Calculated properties

## monoclinic C10Br8N2 (P21/c), at 1 GPa
HSE06+D3(BJ) results
calculated band-gap energy: 3.3 eV

## orthorhombic Mn-Fe-Pt-Co compound MnFe3PtCo (Pmm2), on the lattice of MnFe3PtPd
GGA-PBEsol results
calculated band-gap energy: 0.0 eV

## beta-Ga2O3
r²SCAN results
calculated band-gap energy: 2.9 eV
measured: band gap = 4.8 eV (approximate)

## SrPbF6 (R-3)
HSE results
calculated band-gap energy: 4.9 eV